Simulation summary

Formula; Symmetry; System; Theory; Remark; Specific surface energy [J m⁻²]
(10-11)-oriented BaGa2Ge2 surface; P-3m1; thickness t = 13.4 Å; BLYP; doubtful: it includes the strain energy of another functional's geometry; 0.16
(110)-oriented WCr3 surface; Fm-3m; thickness t = 4.1 Å; PBEsol; -; 3.31
(001)-oriented Nb4Au surface; C2/m; thickness t = 21.7 Å; LDA; doubtful: it includes the strain energy of another functional's geometry; 2.65
(110)-oriented MnRu2As surface; Fm-3m; thickness t = 4.2 Å; LDA; doubtful: it includes the strain energy of another functional's geometry; 1.96